Calculated properties

Calculations on interstitial O near the SiO2 interfaces with the +c and −c polar faces of 4H-SiC (interface model 3) (d = 5.6 Å into 4H-SiC, interface 1, 4H-SiC (0001) (Si face)/SiO2, q = +2: bonded to 1 C + 2 Si, q = -2: bonded to 4 Si) with HISS (remark: one site in one model; one charge is only metastable; its depth differs with its charge; the same calculation in HSE06 missed its lab check) yield an ε(+2/+1) − E_VBM, 4H-SiC of -0.20 eV.